First-principles data

compound  space group  system  theory  V_LDA [Å3/atom]  formation energy in the local density approximation [eV per atom]
ZrTa2ReOs2  P4/mmm, #123  compare: mixture  DFT (LDA)  15.93  -0.382